ottemannite Sn₂S₃ was studied in r2SCAN+rVV10 (remark: without LO-TO splitting), where its highest phonon wavenumber at q = 0 (without LO–TO splitting) equals 323 cm-1. Within DFT-r2SCAN, In₂Te (#12) (biaxial ε∥ = -1.5%, (001) plane) (remark: doubtful) is found to have an E(ε) − E(0) of 4.802 meV per atom and an average in-plane normal stress (+ tensile, − compressive) of -1.404 GPa. Within DFT-r2SCAN, NaScRuH6 (F-43m) is found to have a low-frequency dielectric constant of 18.0. YLuHgO₂ (#107) was studied in DFT-r2SCAN, where its V/N equals 17.9 A^3/atom. Within DFT-HSE06, Ti3MoIr2 (Cmmm) (remark: without LO-TO splitting) is found to have a highest phonon wavenumber at q = 0 (without LO–TO splitting) of 310 cm-1. Bi₃SbIn₄O₁₂ (#6) was studied in DFT-r2SCAN, where its me* equals 0.66 m0. Within MS-B86bl, MgAuAgIn (#216) (constrained to the MgIrAgIn lattice) is found to have a D(E) averaged from about 0.2 eV below to about 0.2 eV above EF of 0.203 states/eV per atom and a mean carrier speed at the Fermi energy of 14.03 10⁵ m/s. Within DFT-PBEsol, ordered Na₀.₅Li₀.₅CaAs₀.₅P₀.₅ (#25) (superlattice, 1/1 stacking) is found to have a relative permittivity εr (electronic contribution, averaged over directions) of 6.404 and a long-wavelength refractive index n∞ averaged over polarisation directions of 2.531.